Simulation summary

crystal; space group; theory; theoretical least direct gap by G0W0 with spin-orbit coupling [eV]; theoretical excess of the least direct gap over the band gap by G0W0 with spin-orbit coupling [eV]
K₂SeCl₄; I4/mmm, #139; G0W0 from r2SCAN (with r2SCAN's spin-orbit coupling added); 4.80; 0.07